We ran r2SCAN on YBiMg2O6 (R3) and found that its average frequency weighted by the Y partial VDOS is 185 cm⁻¹, its average frequency weighted by the Bi partial VDOS is 160 cm⁻¹, its average frequency weighted by the Mg partial VDOS is 320 cm⁻¹ and its average frequency weighted by the O partial VDOS is 419 cm⁻¹. When In4Sb2S9 (P-3c1) is calculated with r2SCAN, the average frequency weighted by the In partial VDOS is 107 cm⁻¹, the average frequency weighted by the Sb partial VDOS is 99 cm⁻¹ and the average frequency weighted by the S partial VDOS is 209 cm⁻¹. When SrBiO2(NO3) (Cm) is calculated with r2SCAN, the average frequency weighted by the Sr partial VDOS is 135 cm⁻¹, the average frequency weighted by the Bi partial VDOS is 117 cm⁻¹, the average frequency weighted by the N partial VDOS is 935 cm⁻¹ and the average frequency weighted by the O partial VDOS is 429 cm⁻¹. We ran r2SCAN+U on Ba3MnTi2O9 (P63mc) and found that its average frequency weighted by the Ba partial VDOS is 112 cm⁻¹, its average frequency weighted by the Mn partial VDOS is 319 cm⁻¹, its average frequency weighted by the Ti partial VDOS is 315 cm⁻¹ and its average frequency weighted by the O partial VDOS is 399 cm⁻¹. When G-phase Hf6Co16Si7 is calculated with r2SCAN, the average frequency weighted by the Hf partial VDOS is 124 cm⁻¹, the average frequency weighted by the Co partial VDOS is 236 cm⁻¹ and the average frequency weighted by the Si partial VDOS is 338 cm⁻¹. We ran r2SCAN+rVV10 on GeI2 (P63mc) and found that its average frequency weighted by the Ge partial VDOS is 94 cm⁻¹ and its average frequency weighted by the I partial VDOS is 75 cm⁻¹. We ran r2SCAN+rVV10 on 1T-CrSe2 and found that its average frequency weighted by the Cr partial VDOS is 184 cm⁻¹ and its average frequency weighted by the Se partial VDOS is 143 cm⁻¹. When Gd(OH)3 (P63/m) is calculated with r2SCAN, the average frequency weighted by the Gd partial VDOS is 132 cm⁻¹, the average frequency weighted by the O partial VDOS is 384 cm⁻¹ and the average frequency weighted by the H partial VDOS is 1600 cm⁻¹. When Ba2AgF8 (Immm) is calculated with r2SCAN, the average frequency weighted by the Ag partial VDOS is 196 cm⁻¹, the average frequency weighted by the Ba partial VDOS is 102 cm⁻¹ and the average frequency weighted by the F partial VDOS is 249 cm⁻¹. We ran r2SCAN+U on La2FeSbO7 (Imma) and found that its average frequency weighted by the La partial VDOS is 136 cm⁻¹, its average frequency weighted by the Fe partial VDOS is 218 cm⁻¹, its average frequency weighted by the Sb partial VDOS is 237 cm⁻¹ and its average frequency weighted by the O partial VDOS is 406 cm⁻¹. When Sc3AsTe3 (P21/m) is calculated with r2SCAN+rVV10, the average frequency weighted by the Sc partial VDOS is 187 cm⁻¹, the average frequency weighted by the As partial VDOS is 159 cm⁻¹ and the average frequency weighted by the Te partial VDOS is 104 cm⁻¹. We ran r2SCAN on Sr3CoN3 (P63/m) and found that its average frequency weighted by the Sr partial VDOS is 132 cm⁻¹, its average frequency weighted by the Co partial VDOS is 249 cm⁻¹ and its average frequency weighted by the N partial VDOS is 394 cm⁻¹. We ran r2SCAN on EuCuO2 (R-3m) and found that its average frequency weighted by the Eu partial VDOS is 128 cm⁻¹, its average frequency weighted by the Cu partial VDOS is 161 cm⁻¹ and its average frequency weighted by the O partial VDOS is 403 cm⁻¹. When Ca3MgSn2 (Ibam) is calculated with r2SCAN, the average frequency weighted by the Ca partial VDOS is 146 cm⁻¹, the average frequency weighted by the Mg partial VDOS is 188 cm⁻¹ and the average frequency weighted by the Sn partial VDOS is 95 cm⁻¹. When Fe2SeS (P4mm) is calculated with r2SCAN+rVV10, the average frequency weighted by the Fe partial VDOS is 196 cm⁻¹, the average frequency weighted by the Se partial VDOS is 155 cm⁻¹ and the average frequency weighted by the S partial VDOS is 260 cm⁻¹. We ran r2SCAN+U on BaMn2O(PO4)2 (C2) and found that its average frequency weighted by the Ba partial VDOS is 91 cm⁻¹, its average frequency weighted by the Mn partial VDOS is 263 cm⁻¹, its average frequency weighted by the P partial VDOS is 630 cm⁻¹ and its average frequency weighted by the O partial VDOS is 497 cm⁻¹. We ran r2SCAN+U on Rb2Ni(H2P2O7)2·2H2O (P-1) and found that its average frequency weighted by the Rb partial VDOS is 71 cm⁻¹, its average frequency weighted by the Ni partial VDOS is 214 cm⁻¹, its average frequency weighted by the H partial VDOS is 1631 cm⁻¹, its average frequency weighted by the P partial VDOS is 634 cm⁻¹ and its average frequency weighted by the O partial VDOS is 498 cm⁻¹. We ran r2SCAN on Au2O3 (Fdd2) and found that its average frequency weighted by the Au partial VDOS is 156 cm⁻¹ and its average frequency weighted by the O partial VDOS is 484 cm⁻¹. We ran r2SCAN on PbTi3O7 (P21/m) and found that its average frequency weighted by the Pb partial VDOS is 75 cm⁻¹, its average frequency weighted by the Ti partial VDOS is 306 cm⁻¹ and its average frequency weighted by the O partial VDOS is 416 cm⁻¹. We ran r2SCAN+U+rVV10 on V(SO4)2 (C2/m) and found that its average frequency weighted by the V partial VDOS is 298 cm⁻¹, its average frequency weighted by the S partial VDOS is 645 cm⁻¹ and its average frequency weighted by the O partial VDOS is 515 cm⁻¹. When LaCrO3 (R-3c) is calculated with r2SCAN+U, the average frequency weighted by the La partial VDOS is 128 cm⁻¹, the average frequency weighted by the Cr partial VDOS is 330 cm⁻¹ and the average frequency weighted by the O partial VDOS is 411 cm⁻¹. We ran r2SCAN+rVV10 on Cs2Pt3Se4 (Fmmm) and found that its average frequency weighted by the Cs partial VDOS is 57 cm⁻¹, its average frequency weighted by the Pt partial VDOS is 111 cm⁻¹ and its average frequency weighted by the Se partial VDOS is 166 cm⁻¹. We ran r2SCAN on LiZnPO4 (Pna21) and found that its average frequency weighted by the Li partial VDOS is 408 cm⁻¹, its average frequency weighted by the Zn partial VDOS is 185 cm⁻¹, its average frequency weighted by the P partial VDOS is 644 cm⁻¹ and its average frequency weighted by the O partial VDOS is 519 cm⁻¹. We ran r2SCAN+rVV10 on Rb3Fe2S4 (Pnma) and found that its average frequency weighted by the Rb partial VDOS is 78 cm⁻¹, its average frequency weighted by the Fe partial VDOS is 193 cm⁻¹ and its average frequency weighted by the S partial VDOS is 216 cm⁻¹.